Ta₆CN₂ in P-31m, no. 162 / DFT-r2SCAN / free-carrier plasma frequency 3.98 eV / root-mean-square Fermi velocity 5.29 ×10⁵ m/s / ρλ 17.1 ×10⁻¹⁶ Ω m² / lowest plasma frequency ω_p 3.57 eV / maximum plasma frequency 4.69 eV / product of bulk resistivity and mean free path (ρ_0λ) along the optimal axis 12.7 ×10⁻¹⁶ Ω m²
Ti₄CAs₂P in P-3m1, no. 164 / DFT-r2SCAN / free-carrier plasma frequency 3.16 eV / root-mean-square Fermi velocity 3.39 ×10⁵ m/s / ρλ 17.4 ×10⁻¹⁶ Ω m² / lowest plasma frequency ω_p 2.51 eV / maximum plasma frequency 3.45 eV / product of bulk resistivity and mean free path (ρ_0λ) along the optimal axis 14.9 ×10⁻¹⁶ Ω m²
Au₂GeBi in Pmmn, no. 59 / DFT-r2SCAN / free-carrier plasma frequency 6.43 eV / root-mean-square Fermi velocity 10.1 ×10⁵ m/s / ρλ 12.6 ×10⁻¹⁶ Ω m² / lowest plasma frequency ω_p 6.01 eV / maximum plasma frequency 6.95 eV / product of bulk resistivity and mean free path (ρ_0λ) along the optimal axis 10.9 ×10⁻¹⁶ Ω m²
W5Mo4 in C2/m / DFT-r2SCAN / free-carrier plasma frequency 7.20 eV / root-mean-square Fermi velocity 8.35 ×10⁵ m/s / ρλ 8.41 ×10⁻¹⁶ Ω m² / lowest plasma frequency ω_p 6.97 eV / maximum plasma frequency 7.42 eV / product of bulk resistivity and mean free path (ρ_0λ) along the optimal axis 7.87 ×10⁻¹⁶ Ω m²
Sr₂Ag₃AuSn₄ in P-4m2, no. 115 / DFT-r2SCAN / free-carrier plasma frequency 5.20 eV / root-mean-square Fermi velocity 8.36 ×10⁵ m/s / ρλ 15.7 ×10⁻¹⁶ Ω m² / lowest plasma frequency ω_p 4.41 eV / maximum plasma frequency 5.55 eV / product of bulk resistivity and mean free path (ρ_0λ) along the optimal axis 13.7 ×10⁻¹⁶ Ω m²
Y₆AsTe₃Se₂ in C2/m, no. 12 / r2SCAN+rVV10 / free-carrier plasma frequency 3.12 eV / root-mean-square Fermi velocity 5.19 ×10⁵ m/s / ρλ 28.1 ×10⁻¹⁶ Ω m² / lowest plasma frequency ω_p 2.20 eV / maximum plasma frequency 3.53 eV / product of bulk resistivity and mean free path (ρ_0λ) along the optimal axis 22.5 ×10⁻¹⁶ Ω m²
BaGe₂Te₄ in I4/m, no. 87 / r2SCAN+rVV10 / free-carrier plasma frequency 2.72 eV / root-mean-square Fermi velocity 6.01 ×10⁵ m/s / ρλ 42.2 ×10⁻¹⁶ Ω m² / lowest plasma frequency ω_p 2.20 eV / maximum plasma frequency 3.55 eV / product of bulk resistivity and mean free path (ρ_0λ) along the optimal axis 25.4 ×10⁻¹⁶ Ω m²
AgIn12Sn6 in R-3 / DFT-r2SCAN / free-carrier plasma frequency 6.10 eV / root-mean-square Fermi velocity 9.31 ×10⁵ m/s / ρλ 13.1 ×10⁻¹⁶ Ω m² / lowest plasma frequency ω_p 5.54 eV / maximum plasma frequency 6.37 eV / product of bulk resistivity and mean free path (ρ_0λ) along the optimal axis 12.1 ×10⁻¹⁶ Ω m²
La₈As₃P₄ in C2/m, no. 12 / r2SCAN+rVV10 / free-carrier plasma frequency 2.32 eV / root-mean-square Fermi velocity 3.95 ×10⁵ m/s / ρλ 39.5 ×10⁻¹⁶ Ω m² / lowest plasma frequency ω_p 2.28 eV / maximum plasma frequency 2.36 eV / product of bulk resistivity and mean free path (ρ_0λ) along the optimal axis 38.2 ×10⁻¹⁶ Ω m²
Sr₅IrAu in C2/c, no. 15 / DFT-r2SCAN / free-carrier plasma frequency 1.68 eV / root-mean-square Fermi velocity 2.90 ×10⁵ m/s / ρλ 56.2 ×10⁻¹⁶ Ω m² / lowest plasma frequency ω_p 1.40 eV / maximum plasma frequency 1.88 eV / product of bulk resistivity and mean free path (ρ_0λ) along the optimal axis 44.6 ×10⁻¹⁶ Ω m²
Nb₂RhPt in I4/mmm, no. 139 / DFT-r2SCAN / free-carrier plasma frequency 7.10 eV / root-mean-square Fermi velocity 6.49 ×10⁵ m/s / ρλ 6.82 ×10⁻¹⁶ Ω m² / lowest plasma frequency ω_p 6.97 eV / maximum plasma frequency 7.36 eV / product of bulk resistivity and mean free path (ρ_0λ) along the optimal axis 6.70 ×10⁻¹⁶ Ω m²
Sc6Zn2Ga in Immm / DFT-r2SCAN / free-carrier plasma frequency 1.60 eV / root-mean-square Fermi velocity 1.55 ×10⁵ m/s / ρλ 33.8 ×10⁻¹⁶ Ω m² / lowest plasma frequency ω_p 1.40 eV / maximum plasma frequency 1.75 eV / product of bulk resistivity and mean free path (ρ_0λ) along the optimal axis 28.8 ×10⁻¹⁶ Ω m²
NiAuGe2 in P-3m1 / DFT-r2SCAN / free-carrier plasma frequency 6.16 eV / root-mean-square Fermi velocity 7.64 ×10⁵ m/s / ρλ 10.5 ×10⁻¹⁶ Ω m² / lowest plasma frequency ω_p 4.77 eV / maximum plasma frequency 6.75 eV / product of bulk resistivity and mean free path (ρ_0λ) along the optimal axis 9.23 ×10⁻¹⁶ Ω m²
ordered YbIn₁.₅Ga₀.₅ in P3m1, no. 156 / DFT-r2SCAN / free-carrier plasma frequency 2.39 eV / root-mean-square Fermi velocity 4.39 ×10⁵ m/s / ρλ 40.1 ×10⁻¹⁶ Ω m² / lowest plasma frequency ω_p 1.64 eV / maximum plasma frequency 2.68 eV / product of bulk resistivity and mean free path (ρ_0λ) along the optimal axis 32.9 ×10⁻¹⁶ Ω m²
Ba₆PdPtAu₂ in R3, no. 146 / DFT-r2SCAN / free-carrier plasma frequency 1.63 eV / root-mean-square Fermi velocity 3.07 ×10⁵ m/s / ρλ 60.9 ×10⁻¹⁶ Ω m² / lowest plasma frequency ω_p 1.54 eV / maximum plasma frequency 1.80 eV / product of bulk resistivity and mean free path (ρ_0λ) along the optimal axis 52.8 ×10⁻¹⁶ Ω m²
Au3In2Si in Cmcm / DFT-r2SCAN / free-carrier plasma frequency 5.60 eV / root-mean-square Fermi velocity 9.54 ×10⁵ m/s / ρλ 15.9 ×10⁻¹⁶ Ω m² / lowest plasma frequency ω_p 5.39 eV / maximum plasma frequency 5.89 eV / product of bulk resistivity and mean free path (ρ_0λ) along the optimal axis 14.9 ×10⁻¹⁶ Ω m²